DFT results

With AMSET without the carriers' screening of phonons (r²SCAN's bands fitted to HSE06's, with spin-orbit coupling), we obtain for CZSiS in #31 a hole mobility at p = 10¹⁹ cm⁻³ and 300 K (AMSET) of 19 cm²/(V s).
With AMSET (r²SCAN's bands fitted to HSE06's, with spin-orbit coupling), we obtain for AgNa<sub>5</sub>I<sub>4</sub> in #139 a hole mobility at p = 10¹⁹ cm⁻³ and 300 K (AMSET) of 25 cm²/(V s).